DFT results

DFT (r2SCAN) run on amorphous InGaZnO4, O atom (bonded to 2 In and 1 Ga; 2.98 Å from the defect) at an O vacancy holding one H (charge -1; as H on metal; the missing O was bonded to 1 In, 1 Ga and 1 Zn; nearest metals In at 1.5 Å, Ga at 1.6 Å, Ga at 2.6 Å, Ga at 3.5 Å and Ga at 3.6 Å) (remark: not checked against measurements; a learned potential made the glass; the structure isn't a minimum in HSE06; metals trap two of the electrons, and in HSE06 such forms are almost never as stable as charge +1; without the cell's charged background, about 0.2 eV higher per unit of positive charge; with the core hole its sign may differ) finished: initial-state O 1s core-level binding energy shift relative to the O average in the defect-free film = 0.01 eV, initial-state O 1s core-level binding energy shift relative to the same atom in the defect-free structure = 0.07 eV